Al1 Co2 Si2 [P-3m1], Ga substitutional on Co (Ga_Co), site fraction 1/12 by TM => density of states within about 0.4 eV of the Fermi level 0.247 states/eV per atom
ordered Mg0.8Zn0.2Rh [P4/mmm] by r2SCAN+SOC => density of states within about 0.4 eV of the Fermi level 0.678 states/eV per atom
Ti1 W6 [R-3m] by HISS => density of states within about 0.4 eV of the Fermi level 0.388 states/eV per atom
Al2 Cu4 Hf1 Sr1 [P-6m2], Co substitutional on Cu (Co_Cu) (7-fold site), site fraction 1/16 by DFT-HSE06 => density of states within about 0.4 eV of the Fermi level 0.402 states/eV per atom
RhNiCu2Al4 [C2] by DFT-r2SCAN => density of states within about 0.4 eV of the Fermi level 0.303 states/eV per atom
Cr3 Rh20 V1 [Fmm2] by DFT-HSE06 => density of states within about 0.4 eV of the Fermi level 0.812 states/eV per atom, energy of mixing from CrRh5 and VRh5 in the P-62m structure -3.610 meV/atom
Ag4 Au7 Pd1 [P-1] by WC => density of states within about 0.4 eV of the Fermi level 0.275 states/eV per atom
Ba7Al13 [P-3m1], La substituting for Ba (site 2 of 4), 1 in 14 by N12 => density of states within about 0.4 eV of the Fermi level 0.489 states/eV per atom
La1 Pt8 Sr3 [Cm], neutral vacant Pt site (Va_Pt) (site 1 of 4), simulation box of 36 atoms by r2SCAN+D3(BJ)+SOC => density of states within about 0.4 eV of the Fermi level 0.552 states/eV per atom
C3 Hf5 Sn2 [C2/m] by DFT-HSE06 => density of states within about 0.4 eV of the Fermi level 0.226 states/eV per atom
Al2 La1 Pd4 Y1 [P-6m2], Ga substitutional on Al (Ga_Al), site fraction 1/8 by DFT-r2SCAN => density of states within about 0.4 eV of the Fermi level 0.521 states/eV per atom
Ag1 In2 Mn1 Se4 [I-42m], neutral vacant In site (Va_In), simulation box of 32 atoms by DFT-r2SCAN => density of states within about 0.4 eV of the Fermi level 0.138 states/eV per atom, spin polarisation near the Fermi level -22.72 %, net spin moment of the cell 19.48 μB, largest spin moment on one atom 4.407 μB
Mo13 Nb3 [Pm-3m], Ti substitutional on Mo (Ti_Mo) (site 3 of 4), site fraction 1/26 by DFT-r2SCAN => density of states within about 0.4 eV of the Fermi level 0.513 states/eV per atom
Ga1 Ni1 Sn1 [F-43m], neutral vacant Ni site (Va_Ni), simulation box of 24 atoms by DFT-PBEsol => density of states within about 0.4 eV of the Fermi level 0.378 states/eV per atom
N2 V3 [R-3c] by DFT-r2SCAN => density of states within about 0.4 eV of the Fermi level 0.656 states/eV per atom
D022 TaAl3 [I4/mmm], Ti substituting for Al (site 1 of 2), 3.7% Ti by HSE12s => density of states within about 0.4 eV of the Fermi level 0.170 states/eV per atom